Simulation summary

Compound, Space group, Method, Remark, Result, experiment
As1 S2 Sc3 Se4, No. 8, rVV10, -, arithmetic mean of the Voigt and Reuss shear moduli 24.92 GPa; VRH-averaged elastic modulus E 61.94 GPa; Poisson's ratio νH in the Hill approximation 0.243, -
Al5 As2 P2 Sb1, No. 160, MACE-MPA-0 (machine-learned potential), -, arithmetic mean of the Voigt and Reuss shear moduli 33.93 GPa; VRH-averaged elastic modulus E 89.15 GPa; elastic stiffness c11 132.7 GPa; elastic stiffness c12 56.78 GPa; elastic stiffness c13 49.67 GPa; elastic stiffness c33 140.2 GPa, -
Ca3 Cd2 Se4 Te1, No. 8, SevenNet-l3i5 (machine-learned potential), -, arithmetic mean of the Voigt and Reuss shear moduli 17.75 GPa; VRH-averaged elastic modulus E 46.23 GPa; highest Gamma-point phonon wavenumber of the calculated cell 183.4 cm^-1; Poisson's ratio νH in the Hill approximation 0.303; isotropic aggregate VP 3.585 km s⁻¹; polycrystalline shear wave velocity 1.907 km s⁻¹, -
CoCu8, I4/mmm, EAM (force field), -, arithmetic mean of the Voigt and Reuss shear moduli 50.94 GPa; VRH-averaged elastic modulus E 135.7 GPa; elastic stiffness c11 222.6 GPa; elastic stiffness c12 63.10 GPa; elastic stiffness c13 116.8 GPa; elastic stiffness c33 169.1 GPa, -
Lu2S, P63mc, SevenNet-l3i5 (machine-learned potential), -, arithmetic mean of the Voigt and Reuss shear moduli 33.22 GPa; VRH-averaged elastic modulus E 85.72 GPa; elastic stiffness c11 106.5 GPa; elastic stiffness c12 38.36 GPa; elastic stiffness c13 55.40 GPa; elastic stiffness c33 103.2 GPa, -
Pb1 Rb2 Sb2, No. 72, PET-OMat-S (machine-learned potential), -, arithmetic mean of the Voigt and Reuss shear moduli 3.06 GPa; VRH-averaged elastic modulus E 8.48 GPa; Poisson's ratio νH in the Hill approximation 0.384; isotropic aggregate VP 1.916 km s⁻¹; polycrystalline shear wave velocity 0.832 km s⁻¹; Debye temperature (elastic) 77.73 K, -
Cd2 In1 O8 Sc3, No. 166, PBEsol, -, arithmetic mean of the Voigt and Reuss shear moduli 51.75 GPa; VRH-averaged elastic modulus E 139.2 GPa; highest Gamma-point phonon wavenumber of the calculated cell 612.1 cm^-1; mixing enthalpy with respect to Fd-3m CdIn2O4 and Fd-3m CdSc2O4 19.76 meV atom⁻¹; Poisson's ratio νH in the Hill approximation 0.345; isotropic aggregate VP 6.326 km s⁻¹, -
Al6 Lu1 Y1, No. 187, PET-OMat-S (machine-learned potential), -, arithmetic mean of the Voigt and Reuss shear moduli 35.22 GPa; VRH-averaged elastic modulus E 90.52 GPa; elastic stiffness c11 94.82 GPa; elastic stiffness c12 53.74 GPa; elastic stiffness c13 51.32 GPa; elastic stiffness c33 135.8 GPa, -
Ge1 Hg1 Mg2, No. 225, LDA, -, arithmetic mean of the Voigt and Reuss shear moduli 35.48 GPa; VRH-averaged elastic modulus E 90.08 GPa; elastic stiffness c11 127.1 GPa; elastic stiffness c12 34.13 GPa; elastic stiffness c44 29.59 GPa; Poisson's ratio νH in the Hill approximation 0.269, -
CuAlSe2, P42/m, PET-OMAD-S (machine-learned potential), -, arithmetic mean of the Voigt and Reuss shear moduli 4.40 GPa; VRH-averaged elastic modulus E 11.85 GPa; elastic stiffness c11 18.02 GPa; elastic stiffness c12 10.67 GPa; elastic stiffness c13 3.89 GPa; elastic stiffness c33 48.30 GPa, -
As2 O1 Ti1 Zr1, No. 12, SevenNet-0 (machine-learned potential), -, arithmetic mean of the Voigt and Reuss shear moduli 21.08 GPa; VRH-averaged elastic modulus E 57.64 GPa; Poisson's ratio νH in the Hill approximation 0.367; isotropic aggregate VP 4.282 km s⁻¹; polycrystalline shear wave velocity 1.962 km s⁻¹; Debye temperature (elastic) 248.9 K, -
Al3 Rh2 Ru1, No. 123, PET-OMAD-S (machine-learned potential), -, arithmetic mean of the Voigt and Reuss shear moduli 108.8 GPa; VRH-averaged elastic modulus E 275.0 GPa; elastic stiffness c11 328.6 GPa; elastic stiffness c12 130.2 GPa; elastic stiffness c13 125.2 GPa; elastic stiffness c33 331.9 GPa, -
Cs1 K3 Rb2 S2 Se3 Te1, No. 1, PET-MAD-S 1.6 (machine-learned potential), -, arithmetic mean of the Voigt and Reuss shear moduli 8.25 GPa; VRH-averaged elastic modulus E 21.01 GPa; highest Gamma-point phonon wavenumber of the calculated cell 370.2 cm^-1; mixing enthalpy with respect to R3 Rb3K3TeS2Se3 and R3 Cs3K3TeS2Se3 1.940 meV atom⁻¹; Poisson's ratio νH in the Hill approximation 0.273; isotropic aggregate VP 2.923 km s⁻¹, -
Co3 Fe1 Pt2, No. 10, EAM (force field), -, arithmetic mean of the Voigt and Reuss shear moduli 49.57 GPa; VRH-averaged elastic modulus E 137.0 GPa; Poisson's ratio νH in the Hill approximation 0.382; isotropic aggregate VP 4.278 km s⁻¹; polycrystalline shear wave velocity 1.868 km s⁻¹; Debye temperature (elastic) 273.3 K, -
wurtzite BP, P63mc, PET-OMAD-S (machine-learned potential), -, arithmetic mean of the Voigt and Reuss shear moduli 137.6 GPa; VRH-averaged elastic modulus E 321.9 GPa; Poisson's ratio νH in the Hill approximation 0.170; isotropic aggregate VP 10.73 km s⁻¹; polycrystalline shear wave velocity 6.770 km s⁻¹; Debye temperature (elastic) 981.1 K, "BP (F-43m): shear modulus = 136 GPa, Young's modulus = 324 GPa, Poisson's ratio = 0.19; BP (sphalerite, F-43m): Debye temperature = 980 K (approximate, low-temperature form)"
La1 N6 W2 Y1, No. 38, PBEsol, -, arithmetic mean of the Voigt and Reuss shear moduli 65.97 GPa; VRH-averaged elastic modulus E 171.9 GPa; highest Gamma-point phonon wavenumber of the calculated cell 949.9 cm^-1; mixing enthalpy with respect to Cmcm YWN3 and Cmcm LaWN3 16.89 meV atom⁻¹; Poisson's ratio νH in the Hill approximation 0.303; isotropic aggregate VP 5.409 km s⁻¹, -
Cu1 Li5 O2 Te1, No. 123, PBEsol, -, arithmetic mean of the Voigt and Reuss shear moduli 21.80 GPa; VRH-averaged elastic modulus E 56.85 GPa; elastic stiffness c11 85.16 GPa; elastic stiffness c12 18.71 GPa; elastic stiffness c13 37.57 GPa, -
NbTa2Mo5, I4/mmm, PET-OMAD-S (machine-learned potential), -, arithmetic mean of the Voigt and Reuss shear moduli 71.29 GPa; VRH-averaged elastic modulus E 193.5 GPa; elastic stiffness c11 364.1 GPa; elastic stiffness c12 155.8 GPa; elastic stiffness c13 155.6 GPa; elastic stiffness c33 366.7 GPa, -
Ge1 Si3 Ti4 Zr4, No. 107, PET-OMAD-S (machine-learned potential), -, arithmetic mean of the Voigt and Reuss shear moduli 58.01 GPa; VRH-averaged elastic modulus E 150.2 GPa; highest Gamma-point phonon wavenumber of the calculated cell 341.0 cm^-1; mixing enthalpy with respect to P4/nmm ZrTiSi and P4/nmm ZrTiGe 0.064 meV atom⁻¹; Poisson's ratio νH in the Hill approximation 0.295; isotropic aggregate VP 5.914 km s⁻¹, -
Sc6RuP2, P-62m, PET-OMat-S (machine-learned potential), -, arithmetic mean of the Voigt and Reuss shear moduli 33.18 GPa; VRH-averaged elastic modulus E 88.33 GPa; elastic stiffness c11 124.1 GPa; elastic stiffness c12 83.11 GPa; elastic stiffness c13 66.29 GPa; elastic stiffness c33 111.0 GPa, -
hexagonal CsMgCl3, No. 194, PBEsol, -, arithmetic mean of the Voigt and Reuss shear moduli 7.02 GPa; VRH-averaged elastic modulus E 18.43 GPa; elastic stiffness c11 29.06 GPa; elastic stiffness c12 9.94 GPa; elastic stiffness c13 4.35 GPa, -
Ga1 K1 S3 Se1 Sn1, No. 1, SevenNet-l3i5 (machine-learned potential), -, arithmetic mean of the Voigt and Reuss shear moduli 6.96 GPa; VRH-averaged elastic modulus E 18.07 GPa; Poisson's ratio νH in the Hill approximation 0.299; isotropic aggregate VP 2.781 km s⁻¹; polycrystalline shear wave velocity 1.489 km s⁻¹; Debye temperature (elastic) 158.6 K, -
C1 Hf1 Nb1 Sn1, No. 164, SevenNet-l3i5 (machine-learned potential), -, arithmetic mean of the Voigt and Reuss shear moduli 48.85 GPa; VRH-averaged elastic modulus E 131.1 GPa; elastic stiffness c11 205.4 GPa; elastic stiffness c12 95.24 GPa; elastic stiffness c13 111.0 GPa; elastic stiffness c33 200.0 GPa, -
Bi1 Br6 Cs1 Mg1, No. 149, SevenNet-0 (machine-learned potential), -, arithmetic mean of the Voigt and Reuss shear moduli 4.38 GPa; VRH-averaged elastic modulus E 11.59 GPa; elastic stiffness c11 21.65 GPa; elastic stiffness c12 11.60 GPa; elastic stiffness c13 7.48 GPa; elastic stiffness c33 10.89 GPa, -
ordered AlP0.8Sb0.2, No. 44, PET-MAD-S 1.6 (machine-learned potential), -, arithmetic mean of the Voigt and Reuss shear moduli 41.82 GPa; VRH-averaged elastic modulus E 105.0 GPa; Poisson's ratio νH in the Hill approximation 0.256; Vickers hardness predicted by an empirical model 6.315 GPa; isotropic aggregate VP 6.673 km s⁻¹; polycrystalline shear wave velocity 3.822 km s⁻¹, -
Ag1 Mg4 Sc1, No. 123, PET-MAD-S 1.6 (machine-learned potential), -, arithmetic mean of the Voigt and Reuss shear moduli 24.14 GPa; VRH-averaged elastic modulus E 62.09 GPa; elastic stiffness c11 74.21 GPa; elastic stiffness c12 32.23 GPa; elastic stiffness c13 44.42 GPa; elastic stiffness c33 49.76 GPa, -
Cd3 Hg2 Mg1 Se6, No. 156, N12, -, arithmetic mean of the Voigt and Reuss shear moduli 15.45 GPa; VRH-averaged elastic modulus E 41.79 GPa; elastic stiffness c11 69.28 GPa; elastic stiffness c12 39.82 GPa; elastic stiffness c13 32.42 GPa; elastic stiffness c33 77.59 GPa, -
Cu2 Mg1 Rh1, No. 139, MACE-MPA-0 (machine-learned potential), doubtful: it relaxed to a cell whose proportions differ from the given one's by over 8%, arithmetic mean of the Voigt and Reuss shear moduli 43.52 GPa; VRH-averaged elastic modulus E 116.1 GPa; elastic stiffness c11 142.7 GPa; elastic stiffness c12 101.0 GPa; elastic stiffness c13 104.5 GPa; elastic stiffness c33 144.9 GPa, -
As1 Ba1, No. 187, PBEsol, -, arithmetic mean of the Voigt and Reuss shear moduli 16.73 GPa; VRH-averaged elastic modulus E 43.32 GPa; elastic stiffness c11 66.98 GPa; elastic stiffness c12 40.47 GPa; elastic stiffness c13 15.01 GPa, -
Cl2 La2 O3 Pb2 S1, No. 6, SevenNet-0+D3(BJ) (machine-learned potential), -, arithmetic mean of the Voigt and Reuss shear moduli 16.45 GPa; VRH-averaged elastic modulus E 43.52 GPa; highest Gamma-point phonon wavenumber of the calculated cell 418.0 cm^-1; Poisson's ratio νH in the Hill approximation 0.323; isotropic aggregate VP 3.207 km s⁻¹; polycrystalline shear wave velocity 1.641 km s⁻¹, -
B2 CoAl, Pm-3m, PET-OMAD-S (machine-learned potential), -, arithmetic mean of the Voigt and Reuss shear moduli 114.3 GPa; VRH-averaged elastic modulus E 283.0 GPa; elastic stiffness c11 287.0 GPa; elastic stiffness c12 126.5 GPa; elastic stiffness c44 144.9 GPa; highest Gamma-point phonon wavenumber of the calculated cell 363.3 cm^-1, Young's modulus = 294 GPa (B2)
As1 Ca1 N1, No. 11, r2SCAN, -, arithmetic mean of the Voigt and Reuss shear moduli 36.71 GPa; VRH-averaged elastic modulus E 93.13 GPa; Poisson's ratio νH in the Hill approximation 0.269; isotropic aggregate VP 5.460 km s⁻¹; polycrystalline shear wave velocity 3.071 km s⁻¹; Debye temperature (elastic) 385.7 K, -